## adsorbed O atom on O-precovered Ir(111), precoverage 7.8 × 10¹⁴ cm⁻², 1.03 nm² cell
RPBE//rev-vdW-DF2 results
remark: the same calculation in rev-vdW-DF2 missed its lab check on clean surfaces
ΔEf [H2O(g)/H2(g) reference]: 1.91 eV
E_ads − E_ads(clean surface), positive if weaker: 1.07 eV

## fluorinated monoclinic HfO2(001), with 7.6 bridging F per nm², etch step HCl(g) → Cl (on 1 Hf) + H (on 1 O) (HCl splitting its H-Cl bond, starting over Hf and O), 1.06 nm² cell
ωB97M-V//r2SCAN+rVV10 results
remark: not checked against measurements; the surface is metastable, as it has a lower form
reaction energy referenced to the separated reactants: -1.47 eV

## W(CH3C(CH2)(CH3)N)((CH3)3CN)(ads) → W((CH3)3CN)(ads) + CH3C(CH2)(CH3)N(ads) on W(110)
RPBE//rev-vdW-DF2 results
remark: this method puts whole depositions too far uphill; a ligand is bound by another atom than usual; a bond is so stretched that an adsorbate may be little more than its pieces
reaction energy with each species adsorbed separately: -0.37 eV

## aqueous conversion of [Fe(SO3)(H2O)5]⁺ (octahedral, sextet, ligand bound by 1 O) to [Fe(HSO3)(OH)(H2O)4]⁺ (octahedral, sextet, ligand bound by 1 O, protonated at O), balanced by liquid water; ligand, in any protonation state: sulfite
ωB97M-V/SMD//B3LYP-D4 with no outer waters results
remark: not checked against measurements
ΔG°(25 °C): 4.5 kJ/mol

## thermal ALD of Ru on Ru(10-15) from Ru(tmm)(CO)3, then H2, doses: 10 Pa for 2 s then 100 Pa for 10 s, with 5 s purges, tmm: trimethylenemethane
a mean-field microkinetic model on optB88-vdW//rev-vdW-DF2 (worse than guessing on published processes) results
remark: this model missed its lab check; every site acts as a step edge in the model; the precursor already loosens a ligand as it lands; the model has no sink for the precursor's carbon, so any that stays limits growth; no growth of Ru, with solid C favoured; that may be false, as this functional puts deposition too far uphill
net Ru loading per cycle at T = 100 °C: 0.00 atoms/nm²

## isolated neutral Cl–Au atom pair, lowest electronic state found, classical scattering by the repulsive part of the potential, by centre-of-mass energy
scalar-relativistic CCSD(T) results
remark: not checked against measurements
σMT(E = 100 eV): 4.16 Å²
σMT(E = 300 eV): 2.64 Å²

## bixbyite indium oxide, Ge atom occupying an In lattice site complexed with a Si atom occupying an In lattice site (Ge_In–Si_In), charge +2, on the In site with 6 O at 2.13 to 2.23 Å, atom: Si with 4 O at 1.66 to 1.70 Å, part of the defect
r2SCAN ΔSCF results
remark: such values missed their lab check; the frozen core may make Si's shifts 10 to 20% too large
Si 2p XPS chemical shift vs. Si on the In site (q = +1): -0.25 eV
Si 2p BE shift due to initial-state effects, relative to the Si-on-In defect at q = +1: -0.56 eV
final-state contribution to the Si 2p core-level shift relative to Si on the In site in charge state +1: 0.31 eV

## α-alumina (#167), F atom occupying an O lattice site complexed with an O monovacancy (F_O–V_O), in its lowest form at each charge
hybrid DFT (HSE06) results
remark: its two charges lie on unlike sites or axes; not checked against measurements
(+/0) defect level above the top of the valence band: 6.73 eV
pressure coefficient of the (+1/0) charge transition level with respect to the valence band edge: 22 meV/GPa
pressure coefficient of the (+1/0) transition level relative to the conduction band, as depth below the CBM: 29 meV/GPa